orthorhombic Al4As2O9 (Pbam, No. 55)
functional: r²SCAN
∂Eg/∂p: 1.8 meV/GPa
computed band gap volume deformation potential: -0.22 eV
computed volume deformation potential of the minimum direct band gap: -1.13 eV
hydrostatic bulk modulus: 121 GPa

MnPd6Al (P4/mmm)
functional: r²SCAN
imaginary part of the interband dielectric function at 3 eV: 11
imaginary part of the interband dielectric function at 5 eV: 5.6

tetragonal Ba2Ga (I4/mmm, No. 139)
functional: r²SCAN+rVV10
net magnetization: 0.03 μB/atom

tetragonal FeNiPt6 (P4/mmm, No. 123)
functional: r²SCAN
nearest-neighbour Fe–Pt distance: 2.73 Å
closest Pt–Pt contact distance: 2.73 Å
nearest-neighbour Ni–Pt distance: 2.74 Å

tetragonal Co2GeNi (P4/mmm, No. 123)
functional: r²SCAN
per-atom electron population of the occupied Co(3d) states: 7.8
Co 3d-band center vs. EF (occupied states): -2.52 eV
per-atom electron population of the occupied Ni(3d) states: 8.9
Ni 3d-band center vs. EF (occupied states): -2.01 eV
per-atom electron population of the occupied Ge(4s) states: 1.5
Ge 4s-band center vs. EF (occupied states): -9.78 eV

orthorhombic BaCuSb2 (Cmcm, No. 63)
functional: r²SCAN+rVV10
N(EF) including spin-orbit coupling: 0.28 per eV per atom

Y5Zn2Sn (I4/mcm)
functional: r²SCAN
per-atom electron population of the occupied Y(4d) states: 2.2
Y 4d-band center vs. EF (occupied states): -1.30 eV
per-atom electron population of the occupied Zn(3d) states: 9.9
Zn 3d-band center vs. EF (occupied states): -7.04 eV
per-atom electron population of the occupied Sn(5s) states: 1.4
Sn 5s-band center vs. EF (occupied states): -7.39 eV

tetragonal GaGe7Zr4 (I-4m2, No. 119)
functional: r²SCAN
L* value: 80
CIELAB red-green coordinate a*: 0.00
b* coordinate in CIELAB colour space: 0.00
chroma C*: 1

trigonal Cr2O6U (P-31m, No. 162)
functional: r²SCAN+U shifted to the HSE06 gap
ordinary refractive index at 589 nm: 2.55
refractive index along the c axis at 589 nm: 2.62

monoclinic BiO3Sm3 (C2/m, No. 12)
functional: r²SCAN
nearest-neighbour Sm–O distance: 2.26 Å
nearest-neighbour Sm–Bi distance: 3.28 Å

monoclinic Ag2Ga4Y3 (C2/m, No. 12)
functional: r²SCAN
main component Vzz of the EFG tensor at Ag: 14.6 ×10²¹ V/m²
asymmetry parameter of the electric field gradient at Ag: 0.08

Sr2CoScO5 (P21)
functional: r²SCAN+U
energy above the hull (EAH): 76 meV atom⁻¹
mass density: 4.95 g cm⁻³